DFT results

* Li<sub>2</sub>TaNbO<sub>6</sub> [R3], R3 configuration, 50% heteroatomic pairs: r2SCAN+rVV10 (remark: doubtful: it includes the strain energy of another functional's geometry) energy relative to the R3 ordering with 70% unlike pairs 134.7 meV per atom